First-principles data

| crystal | space group | case | method | remark | result |
|---|---|---|---|---|---|
| MgAg2Cu | - | (110) film, about 11 Å thick, with Li for the outermost Ag | DFT (PBEsol) | doubtful | DOS within ~0.2 eV of E_F 0.444 states/eV per atom |
| tetragonal NbPd | P4/mmm, No. 123 | - | HSE06 hybrid DFT | - | DOS within ~0.2 eV of E_F 0.596 states/eV per atom; mean Fermi speed 7.297 10⁵ m/s |
| orthorhombic TaPt | Pmma, No. 51 | (110) facet, 8.7 Å thick layer | HSE06 hybrid DFT | - | DOS within ~0.2 eV of E_F 0.487 states/eV per atom |
| MgNi5 | - | (010) film, thickness of about 11 Å, with substitution of the outermost Ni by Pt | HSE06 hybrid DFT | - | DOS within ~0.2 eV of E_F 0.293 states/eV per atom; spin polarization near E_F 2.01 %; largest atomic spin magnetic moment 0.894 Bohr magnetons |
| cubic RuFeIrSi | F-43m, No. 216 | (110) facet, 6.2 Å thick layer | r²SCAN+rVV10 | - | DOS within ~0.2 eV of E_F 0.554 states/eV per atom; spin polarization near E_F 14.36 %; largest atomic spin magnetic moment 3.427 Bohr magnetons |
| YPo | Fm-3m | - | TM | - | DOS within ~0.2 eV of E_F 0.697 states/eV per atom; mean Fermi speed 6.687 10⁵ m/s |
| tetragonal PtAgCu2 | P4/mmm, No. 123 | (110) facet, 7.9 Å thick layer | HSE06 hybrid DFT | doubtful | DOS within ~0.2 eV of E_F 0.310 states/eV per atom |
| orthorhombic HfZr2Rh2NiAl3 | Amm2, No. 38 | (010) facet, 18.2 Å thick layer | DFT (PBEsol) | - | DOS within ~0.2 eV of E_F 0.712 states/eV per atom |
| tetragonal ZrWCoSi2 | I-4m2, No. 119 | (100) facet, 7.5 Å thick layer | HSE06 hybrid DFT | - | DOS within ~0.2 eV of E_F 0.431 states/eV per atom; spin polarization near E_F 53.47 %; largest atomic spin magnetic moment 1.746 Bohr magnetons |
| RuNi2Cu | R3m | - | GAM | - | DOS within ~0.2 eV of E_F 1.338 states/eV per atom; mean Fermi speed 2.507 10⁵ m/s; spin polarization near E_F -30.97 %; largest atomic spin magnetic moment 0.688 Bohr magnetons |
| monoclinic CoCu2Al | C2/m, No. 12 | (010) facet, 4.0 Å thick layer | r²SCAN+rVV10 | doubtful | DOS within ~0.2 eV of E_F 0.390 states/eV per atom |
| tetragonal Ti4CuBi2 | I4/mcm, No. 140 | (101) facet, 8.7 Å thick layer | HSE06 hybrid DFT | - | DOS within ~0.2 eV of E_F 0.591 states/eV per atom |
| tetragonal CaLa2As2 | P4/mbm, No. 127 | (100) facet, 8.0 Å thick layer | HSE06 hybrid DFT | - | DOS within ~0.2 eV of E_F 0.434 states/eV per atom |
| RuPt3 | - | (110) film, roughly 10 Å in thickness, a {100} face of the cubic parent, outermost platinum substituted with palladium | r2SCAN meta-GGA | - | DOS within ~0.2 eV of E_F 1.089 states/eV per atom; spin polarization near E_F 9.09 %; largest atomic spin magnetic moment 1.602 Bohr magnetons |
| tetragonal Rh8Cu | I4/mmm, No. 139 | - | BLYP | - | DOS within ~0.2 eV of E_F 1.715 states/eV per atom |
| Co3CuAl4 | P4/mmm | - | BEEF-vdW | - | DOS within ~0.2 eV of E_F 0.377 states/eV per atom |
| GdLa2O3 | P-3m1 | (10-10) surface, 12.2 Å film | DFT (PBEsol) | - | DOS within ~0.2 eV of E_F 0.527 states/eV per atom; spin polarization near E_F -18.91 % |
| monoclinic Hf5In2 | C2/m, No. 12 | - | r2SCAN meta-GGA | - | DOS within ~0.2 eV of E_F 0.871 states/eV per atom; G_VRH 35.44 GPa; Young's modulus (Voigt–Reuss–Hill average) 95.61 GPa; Hill-averaged Poisson ratio 0.349; polycrystalline longitudinal sound velocity 3.553 km s⁻¹; speed of sound (shear waves, polycrystal) 1.712 km s⁻¹ |
| hexagonal Pt3Sn | P63/mmc, No. 194 | - | HSE12s | - | DOS within ~0.2 eV of E_F 0.340 states/eV per atom |
| Au2In3 | - | (0001) film, thickness of about 13 Å, with substitution of the outermost In by Sn | DFT (PBEsol) | - | DOS within ~0.2 eV of E_F 0.507 states/eV per atom |
| orthorhombic Ca2MgPd2 | Immm, No. 71 | - | DFT-LDA | - | DOS within ~0.2 eV of E_F 0.426 states/eV per atom |
| CdCoOS | - | (100) film, film thickness ~11 Å, plane indexed on the ordered lattice, Ca replacing the outermost Cd atoms | BEEF-vdW | doubtful: the cells may differ in a second way, such as a distortion that only some of them made, so their differences needn't come from the stated change | DOS within ~0.2 eV of E_F 0.322 states/eV per atom; spin polarization near E_F -91.32 %; largest atomic spin magnetic moment 2.289 Bohr magnetons |
| trigonal MnFe2Ni | P3m1, No. 156 | (11-20) facet, 7.3 Å thick layer | HSE06 hybrid DFT | - | DOS within ~0.2 eV of E_F 0.299 states/eV per atom; spin polarization near E_F -6.31 %; largest atomic spin magnetic moment 4.373 Bohr magnetons |
| tetragonal Hf2RuSi2 | P4/mbm, No. 127 | (100) facet, 15.6 Å thick layer | HSE12s | - | DOS within ~0.2 eV of E_F 0.394 states/eV per atom |
| tetragonal TiAgAl2 | P4mm, No. 99 | - | rev-vdW-DF2 | - | DOS within ~0.2 eV of E_F 0.530 states/eV per atom; mean Fermi speed 3.862 10⁵ m/s |
| Hf2TaSe6 | C2/m | sheet, 1 layer | rev-vdW-DF2 | - | DOS within ~0.2 eV of E_F 0.318 states/eV per atom |
| orthorhombic V2Ni3 | Cmcm, No. 63 | - | HSE06 hybrid DFT | - | DOS within ~0.2 eV of E_F 0.323 states/eV per atom; spin polarization near E_F 21.42 %; largest atomic spin magnetic moment 0.925 Bohr magnetons |
| tetragonal LaSnO | P4/nmm, No. 129 | (100) facet, 10.1 Å thick layer | MS-PBEl | doubtful | DOS within ~0.2 eV of E_F 0.235 states/eV per atom |
| Ru4Pt3 | I4/mmm | (110) surface, 9.5 Å film | DFT-LDA | - | DOS within ~0.2 eV of E_F 1.134 states/eV per atom |
| C11b Ti2Pd | - | - | r²SCAN+SOC | - | DOS within ~0.2 eV of E_F 0.589 states/eV per atom; mean Fermi speed 4.478 10⁵ m/s |
| Ba2SrMg | P4/mmm | (110) surface, 18.3 Å film | r2SCAN meta-GGA | doubtful | DOS within ~0.2 eV of E_F 1.286 states/eV per atom |
| trigonal Pt4Cu3Al3 | P3m1, No. 156 | - | DFT (PBEsol) | - | DOS within ~0.2 eV of E_F 0.382 states/eV per atom |